According to rev-vdW-DF2//r²SCAN+rVV10, HfCl4 adsorbed on a full inhibitor layer of benzenethiol (bound by PhSH + NH2* → C6H5S* + NH3; 3.4 per nm²) on NH$_2$/NH-terminated amorphous Si$_3$N$_4$ (4.3 NH$_2$/nm², 4.3 NH/nm²) (1.16 nm² periodic slab model) (remark: not checked against measurements; one patch of a glass that a learned potential made; the slab has a lower form) has a molecular adsorption energy (negative if bound) of -0.40 eV.

According to r²SCAN, an O atom (bonded to 1 In, 1 Ga and 1 Zn at 1.83 to 2.18 Å) in glassy InGaZnO$_4$ (defect-free quenched configuration #2) (remark: such values missed their lab check; a learned potential made the glass) has a ¹⁷O NMR quadrupolar coupling parameter C_Q of 3.85 MHz and an EFG asymmetry parameter η of 0.87.

According to PBEsol (partly with r²SCAN force constants) + T-matrix and Boltzmann transport, a F interstitial in 3C-gallium phosphide (charge state -1, free-carrier scattering neglected, defect concentration 1 × 10²⁰ cm⁻³) (remark: the same calculation in r2SCAN missed its lab check on dopants that give free carriers; the defect's scattering is probably a little low) has a relative lowering of the 300 K lattice thermal conductivity of 51 % and a defect contribution to the thermal resistivity at 300 K of 11 m K/kW.

According to r²SCAN+rVV10, initially bare Ru(0001), after adsorbing 1.3 H per nm² (0.76 nm² cell) has a mean q$_{Bader}$ of added H (fcc hollow, bonded to 3 Ru) of -0.29 e and a d$_{avg}$(H–Ru) for fcc-hollow H adatoms each bound to 3 Ru of 1.899 Å.

At the PBE0-D3(BJ)//ωB97X-D3(BJ) level, gaseous NiCl2(thf) (name: dichloro(tetrahydrofuran)nickel) (remark: not checked against measurements; DFT may falsely share the charge between the ion's pieces) shows an adiabatic IP (cation fragments into a weakly bound complex) of 8.60 eV.

According to RPBE//rev-vdW-DF2, O overlayer of adatoms on Al-terminated Al$_3$Ti(110) (periodic surface cell of 1.4 square nanometres) (remark: not checked against measurements; the surface itself rearranges; lies above a mixture of thinner and denser layers in rev-vdW-DF2) has an average formation energy per adsorbate at a coverage of 8.6 nm⁻², relative to gas-phase O$_2$ of -3.73 eV and an average formation energy per adsorbate at a coverage of 10.7 nm⁻², relative to gas-phase O$_2$ of -3.81 eV.

According to RPBE//r²SCAN+rVV10, the removal of one surface atom as Ir(g) on initially bare Ir(111), after adsorbing 3.9 I per nm² (0.76 nm² cell) (remark: not checked against measurements; an upper bound) has an E$_{removal}$ (easiest site found, any ligands from the surface) of 7.29 eV.

According to a collision-limit estimate on PBE0-D3(BJ), the gas-phase reaction [Sc(OSiMe3)3]2 → 2 Sc(OSiMe3)3 (remark: not checked against measurements) has an upper bound on log10(k∞/s⁻¹) at 200 °C of -9.5, an upper bound on log10(k∞/s⁻¹) at 300 °C of -3.4 and an upper bound on log10(k∞/s⁻¹) at 400 °C of 0.9.

According to PBE0-D3(BJ)//ωB97X-D3(BJ), the gas-phase dissociative ionization e⁻ + nPrOH → nPr + OH⁺ + 2 e⁻ (parent molecule: 1-propanol) has a thermochemical threshold at 0 K of 16.80 eV.

According to r²SCAN, a N interstitial in monoclinic hafnium oxide (P2$_1$/c) (net charge +1 e) (remark: such values missed their lab check) has an initial-state ΔE$_B$(O 1s), defective minus perfect crystal, for a single atom 1.5 Å from the defect centre (lower signed value of 2 site types there) of 2.35 eV, an initial-state chemical shift of the oxygen 1s binding energy, referenced to the perfect lattice, for the atom with the higher value of 2 distinct kinds lying 1.5 Å from the centre of the defect of 2.41 eV, an O 1s XPS binding energy shift from the pristine host (initial-state approximation, one atom 2.4 Å away from the defect center) of 0.22 eV, an O 1s XPS binding energy shift from the pristine host (initial-state approximation, one atom 2.5 Å away from the defect center) of 0.09 eV, an O 1s XPS binding energy shift from the pristine host (initial-state approximation, one atom 2.7 Å away from the defect center) of 0.10 eV and an O 1s XPS binding energy shift from the pristine host (initial-state approximation, one atom 2.8 Å away from the defect center) of 0.21 eV.

According to r²SCAN+rVV10//rev-vdW-DF2, the reaction Al(C2H5)2* + TaBr5* → Al(C2H5)2Br* + TaBr4* on Al-terminated Al3Ta(110) (remark: this method puts whole depositions too far uphill) has a reaction energy with each species adsorbed separately of -1.52 eV.

At the LC-ωPBE-D3(BJ)/SMD//B3LYP-D4 level, Si-Si bond oxidation by H$_2$O$_2$ in water (silicon cluster model SiH(SiH$_3$)F-SiH$_3$) (stepwise oxidation mechanism, 3 additional explicit waters, etchant concentration 1 mol/L) (remark: this method missed its lab check; in ωB97M-V/SMD it lies below a neighboring minimum, so is no barrier from that side) shows a free energy of TS1 (Si–O formation with H transfer) relative to the isolated reactants at 25 °C of 36.3 kJ mol⁻¹.